Simulation summary

r2SCAN+rVV10 run on hydroxylated α-cristobalite SiO2(101) (single silanols, 4.9 OH/nm²), band of the O-H stretch of weakly hydrogen-bonded OH bonded to Si (2 modes per cell) at the reacting site before the step O-H* + Mo(NtBu)2(NMe2)2 → O-Mo(NtBu)2(NMe2)* + HNMe2, 1.6 nm² cell (remark: not checked against measurements) finished: infrared intensity per cell for polarization perpendicular to the surface = 35 km/mol
rev-vdW-DF2 run on otherwise hydrogen-terminated Si(110) surface, band of the bend of SiH bonded to three Si (4 modes per cell) at the reacting site before the step SiH3* → SiH* + H2(g) (at two bonded surface atoms (Si-SiH3 and Si-H)), 1.3 nm² cell (remark: not checked against measurements) finished: infrared intensity per cell for polarization perpendicular to the surface = 2.0 km/mol